First-principles data

Within r2SCAN meta-GGA, La3AuSiS7 (space group P6_3, no. 173) is found to have a formation energy from the elements of -1.8 eV/atom.
PbTe2 (space group Pa-3) was studied in r2SCAN+rVV10, where its formation energy from the elements equals -0.3 eV/atom.
Within r2SCAN meta-GGA, BaZn (space group Pm-3m) is found to have a formation energy from the elements of -0.2 eV/atom.
pyrochlore-type Pd2In2O7 was studied in r2SCAN meta-GGA, where its formation energy from the elements equals -1.2 eV/atom.
YAlC (space group Cmcm) was studied in r2SCAN+rVV10, where its formation energy from the elements equals -0.5 eV/atom.
GaO (space group Imm2, no. 44) was studied in r2SCAN meta-GGA, where its formation energy from the elements equals -1.7 eV/atom.
Within r2SCAN meta-GGA, ScInS2 (space group R-3m, no. 166) is found to have a formation energy from the elements of -1.5 eV/atom.
Within r2SCAN meta-GGA, Np(P2S6)2 (space group I4_1/a, no. 88) is found to have a formation energy from the elements of -0.6 eV/atom.
Within r2SCAN+rVV10, Mg4Se3S (space group R3m, no. 160) is found to have a formation energy from the elements of -1.5 eV/atom.
Within r2SCAN+U, AgFeP2O7 (space group P2_1/c, no. 14) is found to have a formation energy from the elements of -2.1 eV/atom.
W2O4(PO4) (space group P2_12_12_1, no. 19) was studied in r2SCAN+U, where its formation energy from the elements equals -2.3 eV/atom.
Within r2SCAN+U, Li2Co(SO4)2 (space group P21/c) is found to have a formation energy from the elements of -1.9 eV/atom.
ZrFeP (space group Pnma, no. 62) was studied in r2SCAN meta-GGA, where its formation energy from the elements equals -1.0 eV/atom.
TlBS2 (space group R-3m, no. 166) was studied in r2SCAN meta-GGA, where its formation energy from the elements equals -0.6 eV/atom.
LaOTeSe2 (space group P4/nmm, no. 129) was studied in r2SCAN meta-GGA, where its formation energy from the elements equals -1.7 eV/atom.
Within r2SCAN meta-GGA, V2C (space group P-3m1, no. 164) is found to have a formation energy from the elements of -0.6 eV/atom. When V2C (phase not stated) is measured, the formation enthalpy is -146 kJ/mol (298 K).